When the titanium iron antimonide Ti<sub>5</sub>FeSb<sub>2</sub> (I4/mcm) is calculated with r²SCAN, the theoretical electronic band gap is 0.0 eV.
We ran r2SCAN with independent particles and HSE06's gap, at long wavelengths on ZnSO<sub>4</sub> (I-4) (gap: HSE06, wavelength: 589, thickness: 500) and found that its long-wavelength refractive index (IPA) is 1.53 and its long-wavelength birefringence in the independent-particle approximation is 0.009. Measurements on ZnSO4 (Pnma) find a refractive index of 1.658 (298 K).
When the radium ruthenium bromide Ra<sub>2</sub>RuBr<sub>6</sub> (Fm-3m) is calculated with HSE, the theoretical minimum vertical gap between the valence and conduction bands is 2.82 eV.
We ran r²SCAN on YMnNi (Pnma) and found that its formation energy from the elements is -0.3 eV/atom.